Simulation summary

Within r²SCAN, monoclinic Al₃Ni₆TlY₂ (C2/m) is found to have a mean interatomic distance between aluminum and its 8 nearest neighbouring atoms of 2.535 angstrom and a mean interatomic distance between thallium and its 8 nearest neighbouring atoms of 2.677 angstrom.